First-principles data

PBEsol+D3(BJ) predicts that Mg5S2Te3 [I-4m2] has a calculated bandgap energy of 2.5 eV. GGA-PBEsol gives tetragonal Au1 Mg1 N1 Ni2 [P4/mmm, tetragonal] a lowest zone-centre optic mode frequency (negative when imaginary) of 106.7 1/cm, an ab-plane electron-phonon resistivity at 300 K of 33.82 uOhm cm, a phonon contribution to the c-axis resistivity at 300 K of 27.79 uOhm cm, an electron-phonon coupling strength λ of 0.417 and an electron mean free path (EMFP) at 300 K of 4.339 nm. mBJ gives hexagonal ordered Si0.5Ge0.5 [P-6m2, hexagonal] (external pressure of 6 GPa) a calculated lowest direct bandgap of 1.348 eV. GFN1-xTB (tight binding) predicts that Ga4PAs2Sb [P-4m2] has a lowest zone-centre optic mode frequency (negative when imaginary) of 34.86 1/cm. vdW-DF3-opt1 predicts that orthorhombic Cd1 Te3 Zn2 [Cmc21, orthorhombic] has a calculated lowest direct bandgap of 0.950 eV. AM05 gives orthorhombic Cl3 Cs2 F1 H2 [Fmm2, orthorhombic] (ε = +2.4% along [100], all other strain components zero) a calculated bandgap energy of 4.9 eV. GGA-PBEsol gives TaNbPt2Pd8 [C2/m] (+3% uniaxial strain along [100]) a DOS near EF (about ±0.4 eV) of 0.645 states/eV per atom, an energy relative to the unstrained structure of 7.296 meV atom⁻¹ and a uniaxial stress (tension positive) of 5.353 GPa. r²SCAN gives tetragonal Sn1 Zn1 Zr4 [I422, tetragonal] a mass density of 7.035 g/cm3, an average nearest-neighbor distance of 2.861 Å, a lattice parameter along the a axis of 6.853 Å, a unit-cell edge length c of 5.518 Å and a ⟨dNN⟩ (Zn site, 10-fold coordination) of 2.913 Å. HSE06+D3 predicts that SrSeS [Cmcm] has a mass density of 3.982 g/cm3, an average nearest-neighbor distance of 2.532 Å, a lattice parameter along the a axis of 4.104 Å, a unit-cell parameter b of 19.72 Å, a unit-cell edge length c of 4.095 Å and a ⟨dNN⟩ (Sr site, 9-fold coordination) of 3.163 Å. r2SCAN+D3(BJ) predicts that rhombohedral N4 Y5 [R-3m, rhombohedral] has a formation enthalpy of -1.8 eV/atom. rVV10 predicts that trigonal Br1 Cl3 Sb4 Se4 [P3m1, trigonal] has a formation enthalpy of -0.6 eV/atom. revTPSS predicts that orthorhombic C1 N1 Nb1 Ta1 [Pmn21, orthorhombic] has a DOS near EF (about ±0.2 eV) of 0.357 states/eV per atom. GGA-PBEsol gives tetragonal Cd1 Ti2 [I4/mmm, tetragonal] (using the Ti2Ir cell parameters) a lowest zone-centre optic mode frequency (negative when imaginary) of 217.4 1/cm. AM05 gives trigonal C1 Mo2 [P-3m1, trigonal] (+1.5% biaxial strain parallel to (10-10)) a DOS near EF (about ±0.2 eV) of 0.491 states/eV per atom, a ⟨vF⟩ of 6.195 10⁵ m/s, an energy relative to the unstrained structure of 9.363 meV atom⁻¹ and a mean in-plane stress σ∥ (positive = tensile) of 8.248 GPa. PET-OMat-S (machine-learned potential) gives monoclinic Ba1 Br1 Cl1 H1 [Pm, monoclinic] a volume per atom of 28 A^3/atom. HSE gives tetragonal C1 Hf1 N1 Ti1 [I41md, tetragonal] a DOS near EF (about ±0.2 eV) of 0.220 states/eV per atom.